First-principles data

compound; space group; case; method; remark; result
Ti16GeSi31; C2; -; r2SCAN; -; bulk modulus 148 GPa
CuRh3Pr4; Pmm2; -; r²SCAN+rVV10; -; "plasma frequency along a 4.02 eV; plasma frequency along b 3.90 eV; plasma frequency along c 3.46 eV; highest plasma frequency of any direction 4.02 eV"
KAu31S16; R-3m; (01-15) surface; r2SCAN; may be polar; surface energy 0.47 J/m2
Bi3O3S; R-3; -; r²SCAN+rVV10; -; volume 19.5 Å³/atom
InZnAc2; Fm-3m; -; r2SCAN; -; "density 8.05 g/cm³; energy above competing phases 39 meV/atom; cohesive energy 3.13 eV/atom; states at Fermi level 0.91 per eV per atom"
Ge3TeSe2; P-3m1; -; r²SCAN+rVV10; -; volume 25.2 Å³/atom
GaPt3La2Si4; P-4m2; -; r2SCAN; -; formation energy -1.07 eV/atom
WAu2O4; P-1; -; r2SCAN; -; bulk modulus 58 GPa
Mg2CuZn; Cmcm; -; r2SCAN; -; volume 16.5 Å³/atom
Ti3O; P312; (0001) slab; r2SCAN; -; surface energy 1.95 J/m2
Lu3LaS6; P2_1/m; -; HSE06; -; formation energy -2.31 eV/atom
Al7Ag16TlB8O32; I-4; -; HSE06; -; formation energy -1.64 eV/atom
Pt15NiSi8; I-4m2; -; r2SCAN; -; "density 14.55 g/cm³; energy above competing phases 9 meV/atom; cohesive energy 6.05 eV/atom; states at Fermi level 0.26 per eV per atom"
Al4Mg8Sr; I4/mmm; -; r2SCAN; -; "shear modulus 31 GPa; Young's modulus 76 GPa"
TiZrC; C2/m; -; r2SCAN; -; "surface energy of the lowest termination of the easiest face at the C-rich limit 1.73 J/m²; work function of the lowest termination of the easiest face at the C-rich limit 4.45 eV"
Ta2Ba3O7; I4/mmm; neutral O vacancy, O-rich; r2SCAN; -; formation energy 6.44 eV
HfSe3; P2_1/m; scheme: MBD-FI, parts: layers; HSE06+MBD-FI (on r²SCAN+D4's structures); -; exfoliation energy in HSE06+MBD-FI 17.0 meV/Å²
α-Cu3V2O8; P-1; -; r²SCAN+U; -; formation energy -1.64 eV/atom
SnTi2O6; P-31m; -; r2SCAN; -; volume 10.8 Å³/atom
Ti2CSe; P63/mmc; -; r2SCAN; -; net magnetic moment 0.00 μB/atom
Y2C3N6; C2/m; B in an interstitial position; r2SCAN; -; "binding energy of one added B atom -3.11 eV; volume that one added B atom takes up 2.6 Å³; change of the cell's net moment with one B atom added 1 μB"
Al2MgTe4; I-4; (110) slab; r2SCAN; -; surface energy 0.46 J/m2
Suzuki-type Li6MgBr8; Fm-3m; -; r²SCAN+rVV10; -; formation energy -1.73 eV/atom
NiDyGe; Pnma; (101) slab; RPBE; -; adsorption energy of O by RPBE -1.67 eV